Calculated properties

compound & case & functional & remark & B-H distance in the transition state (breaking bond) [Å] & magnitude of the transition state's imaginary frequency (rigid slab) [cm-1] & net Bader charge on the adsorbate in the transition state [e] & zero-point correction to the forward barrier [eV] \\
\hline
the reaction BH2OC(CH3)(CHC(CH3)(O))* → BHOC(CH3)(CHC(CH3)(O))* + H* on Mo(111) & - & rev-vdW-DF2 & - & 1.59 & 226 & -1.81 & -0.06 \\
bond-breaking step BH$_3$* → BH$_2$* + H* on fluorine-precovered ruthenium (0001), 11.8 F nm⁻² & simulation cell of 1.02 nm² in the surface plane & rev-vdW-DF2 & the barrier may be too high, as the path starts above the reactants' lowest state & 2.44 & 158 & -0.07 & -0.11 \\
BH$_2$* dissociation to BH* + H* at the (211) surface of iridium & - & rev-vdW-DF2 & - & 1.67 & 488 & 0.20 & -0.04 \\